Simulation summary

ordered Cd<sub>0.5</sub>Hg<sub>0.5</sub>Se<sub>0.5</sub>Te<sub>0.5</sub> (R3m, no. 160), (0001) in-plane biaxial strain of +1%
functional: PBE
cell parameter a: 4.599 Å
unit-cell edge length c: 22.10 Å
mass density: 6.393 g/cc
nearest-neighbor distance averaged over all atoms: 2.762 Å
min. Se–1NN distance: 2.722 Å
d<sub>max</sub> from Se to its first coordination shell: 2.759 Å

Ru3Ni (Pmmm), at 2.5 GPa
functional: PBEsol
cell parameter a: 2.635 Å
length of lattice vector b: 3.696 Å
unit-cell edge length c: 5.169 Å
mass density: 11.94 g/cc
nearest-neighbor distance averaged over all atoms: 2.545 Å
min. Ru–1NN distance: 2.505 Å

MnFePtNi (Pmmm)
functional: SCAN
remark: not the ground state; doubtful: it includes the strain energy of another functional's geometry
ΔE<sub>f</sub>: -0.33 eV/atom

zinc tin oxide (ZnSnO<sub>2</sub>) (P4/nmm, no. 129)
functional: PET-MAD-S 1.6+D3(BJ) (machine-learned potential)
V/N: 14.5 Å3/atom